Calculations on a (110) slab of barium cadmium phosphide Ba$_2$CdP$_2$ (Cmc2$_1$) (film thickness 12.9 Å) with PET-MAD-S 1.6 (machine-learned potential) yield a surface energy of 0.9 J/m2.
With PBEsol, we obtain for a (100) slab of ruthenium aluminum phosphide Ru$_2$AlP (Cmcm) (film thickness 7.7 Å) (remark: doubtful) a density of states within about 0.2 eV of the Fermi level of 0.473 states/eV per atom.
With LDA, we obtain for a (010) slab of yttrium molybdenum nitride YMoN$_3$ (P2$_1$/m) (film thickness 3.6 Å) an electron affinity of 3.0 eV.
With PET-OMat-S (machine-learned potential), we obtain for LaIrNi2 (R3m) an elastic constant C44 of 7.22 GPa and a Poisson's ratio (Hill average) of 0.363.
With HSE06, we obtain for a (010)-oriented Mg$_3$SeTe$_2$ surface (Cc) (film thickness 6.7 Å) a computed smallest direct gap of 3.141 eV.
With HSE06, we obtain for the (100) surface of In3AlSb4 (C2/m) (21.0 Å film) a computed band gap of 0.0 eV.
With AK13, we obtain for a neutral selenium vacancy (VSe) (next to 4 Zn) in Hg$_3$Zn$_3$Se$_2$Te$_4$ (Pmm2) (supercell of 24 atoms) a computed widest gap near the Fermi level of 1.143 eV and a computed gap between filled and empty levels of 1.143 eV.
With AK13, we obtain for the magnesium cadmium zinc sulfide Mg$_3$CdZn$_2$S$_6$ (R3m) a computed widest gap near the Fermi level of 3.429 eV and a computed gap between filled and empty levels of 3.429 eV.